With DFT-PBE, we obtain for ZrHf3O8 (space group C222) (remark: doubtful) a hole mass (harmonic mean over directions) of 1.097 m_e.
Calculations on TaPb2BiO6 (space group Pmm2, #25) with mBJ yield a hole mass (harmonic mean over directions) of 1.473 m_e.
Calculations on Al2PAs (space group Cm) with DFT-PBE yield a hole mass (harmonic mean over directions) of 0.291 m_e, a shear modulus (Hill average) of 43.31 GPa, a Young's modulus (Hill average) of 108.9 GPa, a Poisson's ratio (Hill average) of 0.257 and a Vickers hardness (empirical estimate) of 6.540 GPa.
Calculations on Al2YLaO6 (space group P4/mmm, #123) with DFT-PBEsol (remark: doubtful) yield a hole mass (harmonic mean over directions) of 0.805 m_e.
Calculations on LaNbO4 (space group P-4m2) with DFT-r2SCAN yield a hole mass (harmonic mean over directions) of 5.985 m_e.
Calculations on Fe3LaB4O12 (space group R32, #155) with rSCAN (remark: not the ground state; doubtful) yield a hole mass (harmonic mean over directions) of 2.501 m_e.
With revPBE, we obtain for lanthanum lutetium oxide (space group P3m1, #156) (remark: doubtful) a hole mass (harmonic mean over directions) of 1.205 m_e.
With r2SCAN+rVV10, we obtain for Nb2O5 (space group Pmmn) a hole mass (harmonic mean over directions) of 2.175 m_e.
Calculations on half-Heusler LiCdP (space group F-43m) with DFT-PBE yield a hole mass (harmonic mean over directions) of 0.167 m_e.
With DFT-PBE, we obtain for SiWO5 (space group I4mm) (remark: doubtful) a hole mass (harmonic mean over directions) of 1.383 m_e.
With PBE+D3(BJ), we obtain for Sn2CdMgO6 (space group R3, #146) (+1.8% shear deformation between [11-20] and [0001]) a hole mass (harmonic mean over directions) of 2.233 m_e, an energy relative to the unstrained cell of 0.610 meV/atom and a shear stress of 0.847 GPa.
Calculations on fluorite CdF2 (space group Fm-3m) (-3% uniaxial strain along [110]) with DFT-PBEsol (remark: doubtful) yield a hole mass (harmonic mean over directions) of 2.808 m_e.